Formula & Theory & Remark & Defect segregation energy with respect to bulk TaN (negative = bound) [eV] \\
\hline
diffusion of the pair of substitutional Cl and a vacancy on N sites along the (11-21) twin boundary in WC-type TaN & RPBE & not checked against measurements; not relaxed in its magnetic state & -3.93 \\